{"formula": "tetragonal TiPdZn₂ intermetallic", "sg": "P4/mmm", "xc": "PBEsol", "unit-cell parameter a [Å]": 2.995, "length of lattice vector c [Å]": 6.418, "ρ [g cm⁻³]": 8.223, "mean nearest-neighbor separation [Å]": 2.626, "smallest first-neighbour distance of palladium [Å]": 2.593, "distance from Pd to its farthest first-shell neighbor [Å]": 2.593}
{"formula": "cubic MnCr₂O₄ (manganese(II) chromite)", "sg": "Fd3̄m", "xc": "PBEsol", "remark": "not the ground state", "largest single-site spin moment (m_max) [Bohr magnetons]": 3.837}